DFT results

Crystal & Space group & Case & Method & Result \\
\hline
CsHO & Cmc2$_{1}$ & (001)-plane biaxial strain: +1.5% & r2SCAN & maximum first-shell H–neighbour separation r$_{max}$ 0.971 Å; relative change in the (001) interplanar spacing -1.522 % \\
potassium sulfhydrate (KHS) & P2$_{1}$/m & (001)-plane biaxial strain: -2.4% & r2SCAN & maximum first-shell H–neighbour separation r$_{max}$ 1.345 Å; relative change in the (001) interplanar spacing 0.847 % \\
K2CaH3F & Immm & - & HSE06 & maximum first-shell H–neighbour separation r$_{max}$ 2.294 Å \\
PH$_{2}$F$_{3}$ & Cmcm & under 1.5 GPa pressure & HSE06+D3 & maximum first-shell H–neighbour separation r$_{max}$ 1.378 Å; relative change in volume ΔV/V$_{0}$ -9.045 % \\
monochlorogermane (GeH$_{3}$Cl) & Cmc2$_{1}$ & under 4.5 GPa pressure & HSE06+D3 & maximum first-shell H–neighbour separation r$_{max}$ 1.504 Å; relative change in volume ΔV/V$_{0}$ -25.40 % \\
HfSeH$_{2}$ & Pmn2$_{1}$ & uniaxial strain ∥ [100]: +1% & r2SCAN & maximum first-shell H–neighbour separation r$_{max}$ 2.181 Å; mean transverse strain ε$_{trans}$ -0.164 % \\
Rb4HCl3 & Cmmm & at 2 GPa & r2SCAN & maximum first-shell H–neighbour separation r$_{max}$ 3.045 Å; relative change in volume ΔV/V$_{0}$ -9.855 % \\
H$_{5}$NCl$_{2}$ & Imm2 & - & HSE06+D3 & maximum first-shell H–neighbour separation r$_{max}$ 1.338 Å \\